First-principles data

Calculations on a slab model of the tetragonal HfO$_{2}$ (101) surface (P42/nmc, free-standing, 6 cation layers) (indexed on a 3.6 × 3.6 × 5.2 Å cell, bare, doped with 1 Y for Hf and 1 interstitial H per 45 Å² cell, dopants in the outermost cation layer) with PBEsol on r²SCAN+rVV10 geometries (remark: not checked against measurements; the doped film is only metastable) yield a solution energy (taking up bixbyite Y2O3 and H2O and giving off monoclinic HfO2) of -1.831 eV per Y and a dopant-induced shift in the vacuum-level step ΔE$_{vac}$ (dopant side minus far side) of -1.42 eV.
Calculations on a slab model of the tetragonal ZrO$_{2}$ (101) surface (P42/nmc, free-standing, 6 cation layers) (indexed on a 3.6 × 3.6 × 5.2 Å cell, bare, doped with 2 Y for Zr and 1 O vacancy per 45 Å² cell, dopants in the second cation layer) with r²SCAN on r²SCAN+rVV10 geometries (remark: not checked against measurements) yield a dopant solution energy (bixbyite Y$_{2}$O$_{3}$ consumed, monoclinic ZrO$_{2}$ formed) of -0.564 eV per Y and a dopant-induced shift in the vacuum-level step ΔE$_{vac}$ (dopant side minus far side) of -1.03 eV.